- Sc2Ir5AlB2 (P4/mbm, no. 127): the RPA on formation and cohesion (on PBEsol's orbitals) RPA formation energy -0.96 eV per atom
- Mn2FeCl7 (P-1, no. 2): r2SCAN+rVV10 volume 21.4 Å^3/atom
- Sr2LuTaO6 (C2/m, no. 12): hybrid DFT (HSE06) volume 13.8 Å^3/atom
- Ni2ZnSb (Fm-3m): DFT (r2SCAN) volumetric mass density 9.28 g/cm³, formation energy ΔE_cp relative to the most competing phases 175 meV atom⁻¹, E_coh 3.41 eV per atom, density of states at the Fermi level 0.33 per eV per atom
- Ti2SiO5 (I41/amd, no. 141): DFT (r2SCAN) volumetric mass density 3.64 g/cm³, formation energy ΔE_cp relative to the most competing phases 19 meV atom⁻¹, E_coh 6.62 eV per atom
- LiSc7Mg2 (P-6m2, no. 187): DFT-PBE largest local moment 0.24 μ_B, μ_0M_s 0.11 T, Fermi-level spin polarization magnitude 9 %, energy change from FM to the most stable non-FM ordering 0.0 meV per magnetic atom
- CrV2O4 (I41/amd, no. 141): r2SCAN+U volume 10.7 Å^3/atom
- La5Re2O12 (C2/m, no. 12): DFT (r2SCAN) volumetric mass density 7.14 g/cm³, formation energy ΔE_cp relative to the most competing phases 44 meV atom⁻¹, E_coh 6.70 eV per atom
- BaPdTe (P63mc, no. 186): DFT-PBE volumetric mass density 6.40 g/cm³, formation energy ΔE_cp relative to the most competing phases 121 meV atom⁻¹, E_coh 3.76 eV per atom
- MoP2O8 (P1, no. 1): the learned potential PET-MAD, at its own relaxed structure and not DFT's volume V after geometry optimisation with a machine-learned force field 14.54 Å^3/atom, formation energy ΔE_f with structures relaxed and evaluated by a machine-learned interatomic potential -2.121 eV per atom, MLIP energy above competing phases (MLIP-relaxed structures) 52 meV atom⁻¹
- titanous fluoride (I41, no. 80): r2SCAN+U largest local moment 0.71 μ_B, μ_0M_s 0.00 T, energy change from FM to the most stable non-FM ordering -1 meV per magnetic atom
- YFe2Ge2 (I4/mmm): DFT (r2SCAN) calculated E_g 0.00 eV [experiment: band gap = 0 eV (ThCr2Si2 type, a metal, no gap)]
- RhPS (Pmn21, no. 31): DFT-PBE volume 15.7 Å^3/atom
- LiPaO3 (R3c): DFT (r2SCAN) formation enthalpy -3.38 eV per atom
- half-Heusler HfRhSb (F-43m, no. 216): DFT (r2SCAN) formation enthalpy -1.06 eV per atom
- strontium magnesium tetrafluoride (Cmcm, no. 63): PBE0 formation enthalpy -3.85 eV per atom